{"compound": "AlInAsSb", "space_group": "P3m1", "system": "Pb at the In position (Pb_In), 1 in 9", "method": "r²SCAN+rVV10", "remark": "doubtful", "net μ_spin per cell [μB]": 0.244, "largest local magnetic moment (spin contribution) [μB]": 0.019}
{"compound": "ordered Al₀.₇₅In₀.₂₅N", "space_group": "P4̄3m", "system": "neutral N vacancy (V_N), 32-atom cell", "method": "DFT (LDA)", "remark": "doubtful", "net μ_spin per cell [μB]": 0.313, "largest local magnetic moment (spin contribution) [μB]": 0.059}
{"compound": "ordered GaSe₀.₇₅S₀.₂₅", "space_group": "P3m1", "system": "Ge at the Ga position (Ge_Ga) (site 3 of 4), under -2.4% of biaxial strain in the (0001) plane, 1 in 16", "method": "DFT-HSE06", "remark": "doubtful", "net μ_spin per cell [μB]": 0.500, "largest local magnetic moment (spin contribution) [μB]": 0.018}
{"compound": "BiSbSe₂Te", "system": "I at the Te position (I_Te) in a sheet, 25% I", "method": "HSE03", "remark": "doubtful", "net μ_spin per cell [μB]": 0.500, "largest local magnetic moment (spin contribution) [μB]": 0.038}
{"compound": "ordered Ge₂.₅Si₀.₅N₄", "space_group": "I4̄", "system": "neutral Ge vacancy (V_Ge) (site 1 of 2), 28-atom cell", "method": "DFT (LDA)", "net μ_spin per cell [μB]": 4, "largest local magnetic moment (spin contribution) [μB]": 0.501}
{"compound": "ZrSSe", "space_group": "P3m1", "system": "neutral S vacancy (V_S) (site 1 of 3), 36-atom cell", "method": "r²SCAN+rVV10", "remark": "doubtful: the moment doesn't fit the electron count, so bands are partly filled on this k-mesh", "net μ_spin per cell [μB]": 1.777, "largest local magnetic moment (spin contribution) [μB]": 0.191}
{"compound": "Pb₂ZnO₃ (lead zinc oxide)", "space_group": "P4mm", "system": "Ag at the Zn position (Ag_Zn) (site 1 of 2), 1 in 4", "method": "rev-vdW-DF2", "remark": "doubtful", "net μ_spin per cell [μB]": 0.375, "largest local magnetic moment (spin contribution) [μB]": 0.138}
{"compound": "Mg2CdZn3O6", "space_group": "P3m1", "system": "P substituting for O (site 5 of 6), 1 in 18", "method": "DFT-PBE", "remark": "doubtful: the moment doesn't fit the electron count, so bands are partly filled on this k-mesh", "net μ_spin per cell [μB]": 1.119, "largest local magnetic moment (spin contribution) [μB]": 0.307}
{"compound": "Sr₂ZnN₂ (strontium zinc nitride)", "space_group": "I4/mmm", "system": "Y at the Sr position (Y_Sr), 1 in 10", "method": "DFT-PBE", "net μ_spin per cell [μB]": 0.906, "largest local magnetic moment (spin contribution) [μB]": 0.050}
{"compound": "Ge₂SiN₄", "space_group": "R3m", "system": "neutral Si vacancy (V_Si) (4-fold site), 28-atom cell", "method": "DFT-PBE", "remark": "doubtful: the moment doesn't fit the electron count, so bands are partly filled on this k-mesh", "net μ_spin per cell [μB]": 0.692, "largest local magnetic moment (spin contribution) [μB]": 0.177}
{"compound": "MgGeO₃ (magnesium metagermanate)", "space_group": "C2/m", "system": "neutral Mg vacancy (V_Mg), 30-atom cell", "method": "PBE+D3", "net μ_spin per cell [μB]": 2, "largest local magnetic moment (spin contribution) [μB]": 0.425}
{"compound": "CuFeMn₂O₆ (copper iron manganese oxide)", "space_group": "R3", "system": "neutral Cu vacancy (V_Cu), 40-atom cell", "method": "WC", "net μ_spin per cell [μB]": 3, "largest local magnetic moment (spin contribution) [μB]": 3.738}
{"compound": "Ca₂AsH", "space_group": "P4/mmm", "system": "neutral H vacancy (V_H), 32-atom cell", "method": "DFT-PBE", "net μ_spin per cell [μB]": 1, "largest local magnetic moment (spin contribution) [μB]": 0.028}
{"compound": "LiIO3", "space_group": "P3", "system": "neutral F interstitial, 30-atom cell", "method": "DFT (LDA)", "remark": "doubtful: the moment doesn't fit the electron count, so bands are partly filled on this k-mesh", "net μ_spin per cell [μB]": 0.643, "largest local magnetic moment (spin contribution) [μB]": 0.066}
{"compound": "SnGe₃Si₈", "space_group": "P3m1", "system": "neutral Li in an interstitial position (Liᵢ), 36-atom cell", "method": "DFT-PBEsol", "remark": "doubtful", "net μ_spin per cell [μB]": 0.496, "largest local magnetic moment (spin contribution) [μB]": 0.010}
{"compound": "Ge4SnSiN8", "space_group": "P1", "system": "neutral N vacancy (site 2 of 8), 28-atom cell", "method": "DFT-PBE", "remark": "doubtful", "net μ_spin per cell [μB]": 0.481, "largest local magnetic moment (spin contribution) [μB]": 0.043}